Simulation summary

- MgScAlTe4 (I-4), under uniaxial strain of -1% in the [110] direction: HSE computed Eg 2.1 eV